phosphosilicate glass with one P to eight Si (modelled as Si32P4O74), reaction P=O + NH3 → P(NH2)-OH of one molecule with one P=O bond, at one 1.45 Å bond picked for a low transition state, with the attacked P bonded to 4 O, and the double bond's O to 1 P, in the product by r2SCAN+rVV10 (remark: the glass is a bond-switching model) → distance from the attacked P to the double bond's O 1.61 Å, distance of the molecule's nitrogen atom from the attacked phosphorus atom 1.73 Å, interatomic distance between the reacting molecule's N and the migrating H 2.17 Å, distance from the double bond's O to the transferred H 0.97 Å
Si28B6P4O75 model of BPSG with three B and two P for every 14 Si, reaction P=O + NH3 → P(NH2)-OH of one molecule with one P=O bond, at one 1.45 Å bond picked for a low transition state, with the attacked P bonded to O at 1.45, O at 1.56, O at 1.57 and O at 1.58 Å, and the double bond's O to P at 1.45 Å, the 1st of 2 such, with the molecule beside it, before it reacts by r2SCAN+rVV10 (remark: the glass is a bond-switching model) → distance from the attacked P to the double bond's O 1.45 Å, distance of the molecule's nitrogen atom from the attacked phosphorus atom 3.67 Å, interatomic distance between the reacting molecule's N and the migrating H 1.02 Å, distance from the double bond's O to the transferred H 3.91 Å